{"formula": "Ir4 Ru1 W5", "sg": "No. 123", "case": "(101) slab, 10.9 Å thick film", "xc": "SG4", "remark": "doubtful: it includes the strain energy of another functional's geometry", "surface formation energy [J m-2]": 3.8}
{"formula": "Ag6 Cs1 Na4 P4 Rb1", "sg": "No. 10", "xc": "hybrid DFT (HSE06)", "mixing enthalpy with respect to R-3m RbNa2Ag3P2 and R-3m CsNa2Ag3P2 [meV/atom]": 0.621}
{"formula": "Cd4Hg2Se3Te3", "sg": "P3m1", "case": "Ag substituting for Hg (next to 1 Se and 3 Te), 1 in 6", "xc": "r²SCAN+rVV10", "remark": "doubtful: it includes the strain energy of another functional's geometry", "substitution energy [eV]": 0.4}
{"formula": "Ge1 In1 Te3", "sg": "No. 148", "case": "2D sheet, 1 ML", "xc": "DFT (LDA)", "remark": "doubtful: it includes the strain energy of another functional's geometry", "formation energy from the elements [eV/atom]": -0.1}
{"formula": "Co2In3", "sg": "P-3m1", "case": "neutral In vacancy (11-fold site), 30-atom cell", "xc": "DFT (PBEsol)", "remark": "doubtful", "net spin magnetic moment per cell [μB]": 5.324}
{"formula": "Au1 In1 Ni1 Rh1", "sg": "No. 216", "case": "substitutional gallium impurity at the gold site, substituted fraction x = 1/8", "xc": "DFT (PBEsol)", "DOS near EF (about ±0.4 eV) [states/eV per atom]": 0.547}
{"formula": "Cd4 Mg1 S3 Se1 Te1", "sg": "No. 8", "xc": "DFT (PBEsol)", "mixing enthalpy with respect to Cm Cd4MgS3Te2 and Cm Cd4MgS3Se2 [meV/atom]": 6.523}
{"formula": "Ni3 Pd1 Ti4", "sg": "No. 8", "xc": "DFT (PBEsol)", "DOS near EF (about ±0.4 eV) [states/eV per atom]": 1.065}